We ran r2SCAN, against HSE06's band edges on zirconium-site calcium (Ca_Zr) in PbZrO3 (space group Pbam) and found that its min(ET − EV, EC − ET) for the deepest defect level is 0.72 eV, its defect-related photoluminescence (PL) peak energy is 2.41 eV and its classical capture barrier height in the configuration coordinate diagram is 1.54 eV.
When Mg24InAl15N32 (space group P1) is calculated with r2SCANh, the total magnetic moment per atom is 0.00 μ_B/atom.